Calculated properties

Crystal & Case & Functional & Remark & ⁷¹Ga QCC (C_Q) [MHz] \\
\hline
amorphous InGaZnO4 & Ga atom (bonded to 5 O; 3.75 Å from the defect) at interstitial H (charge -1; as H on metal; nearest metals Ga at 1.6 Å, In at 2.1 Å, In at 2.7 Å, Zn at 3.3 Å and In at 3.4 Å) & HSE06 on r²SCAN geometries & such values missed their lab check; a learned potential made the glass; usually not the lowest form at this charge & 32.8 \\